compound	symmetry	method	mean distance from Ta to its 4 nearest neighbours [Å]
orthorhombic VTaFe2O8	Amm2	r²SCAN	1.854
M-yttrium orthotantalate	-	GGA-PBE	1.919